Simulation summary

ordered FeCo2Si1.5Ge0.5 (space group Pmm2, #25) (-2% uniaxial strain parallel to [001]) was studied in GGA-PBEsol, where its volume equals 11.6 Å³ per atom.
IrY4Te3 (space group Cmmm, #65) (ordered, space group Imma) was studied in PET-OMAD-S (machine-learned potential), where its volume equals 27.2 Å³ per atom.
Within rev-vdW-DF2, As2S2Se (space group R-3m) is found to have a volume of 21.3 Å³ per atom.
OCl2 (space group I41/amd, #141) (external pressure of 2 GPa) was studied in vdW-DF2, where its volume equals 20.3 Å³ per atom.